Computed values

Al atom at an interstitial site inside a suspended 2H-WSe2 monolayer
functional: dielectric-dependent range-separated hybrid r²SCAN
thermodynamically stable charge state with the Fermi level at mid-gap: 0.00 e
maximum stable charge state: 1 e
lower limit of the stable charge-state range: -1 e